First-principles data

When Ni3SeO6 [R3] (+1% biaxial strain in the (10-10) plane, other dimensions held) is calculated with PET-OMat-S (machine-learned potential) (remark: not the ground state), the ΔE vs. the undeformed cell is 2.188 meV/atom and the direction-averaged in-plane stress σ_ip (positive for tension) is 3.420 GPa.